Q: What does r²SCAN give for Co1 O6 Re1 Sr2 (R-3, no. 148)?
A: The ⟨μ$_{spin}$(Co)⟩ including induced moments is 2 Bohr magnetons.

Task: estimate the r²SCAN result for Al9 Ca1 Mn2 (P6/mmm, no. 191).
Answer: ⟨μ$_{spin}$(Mn)⟩ including induced moments 1.89 Bohr magnetons